crystal & method & remark & vacancy-mediated migration barrier of substitutional Bi on Ir sites along [001], as an Bi–vacancy pair [eV] & vacancy-mediated migration barrier of substitutional Bi on Ir sites along [1$\bar{2}$0], as an Bi–vacancy pair [eV] & diffusion barrier of the Bi interstitial or interstitialcy along [001] [eV] & diffusion barrier of the Bi interstitial or interstitialcy along [1$\bar{2}$0] [eV] \\
\hline
Bi diffusion within the Σ5 symmetric tilt grain boundary with (210) boundary plane and [001] tilt axis in fcc Ir & r2SCAN & this method missed its lab check & 3.09 & 3.48 & 2.39 & 2.39 \\